Simulation summary

According to MS1, orthorhombic Co2PtNi2Al5 (Amm2) has an average DOS within approximately ±0.2 eV of the Fermi level of 0.384 states/eV per atom, a spin polarization P close to the Fermi level of -10.15 % and a maximum local spin moment of 0.988 Bohr magnetons.